First-principles data

1. PdNi2Fe2As4 [P21/m]: r²SCAN+rVV10 D_calc 8.09 g/cm3, ΔE vs. competing phases 92 meV per atom, atomization energy per atom 4.21 eV per atom, electronic DOS g(E_F) 0.46 per eV per atom
2. V3Si2O5(OH)4 [P31m]: r²SCAN+U D_calc 3.20 g/cm3, ΔE vs. competing phases 41 meV per atom
3. Ag2CoAlF7 [C2/c]: r²SCAN+U D_calc 5.19 g/cm3, ΔE vs. competing phases 6 meV per atom
4. PtO2 [Pnma], without spin polarization: DFT-r2SCAN D_calc 11.13 g/cm3, atomization energy per atom 4.39 eV per atom; vs lab value: PtO2 (phase not stated): density 10200 kg/m³ (298 K)
5. Ga2Mn9Ti6Si [P6322]: DFT-PBEsol D_calc 6.94 g/cm3, ΔE vs. competing phases 1 meV per atom, electronic DOS g(E_F) 0.77 per eV per atom
6. Cr2Ge [P31m]: DFT-r2SCAN D_calc 6.68 g/cm3, ΔE vs. competing phases -3 meV per atom, atomization energy per atom 3.63 eV per atom, electronic DOS g(E_F) 0.35 per eV per atom
7. ZnGeN2 [I-42d], without spin polarization: DFT-r2SCAN D_calc 6.09 g/cm3, atomization energy per atom 4.06 eV per atom
8. ScCoCu2O5 [P21]: r²SCAN+U D_calc 5.38 g/cm3, ΔE vs. competing phases 71 meV per atom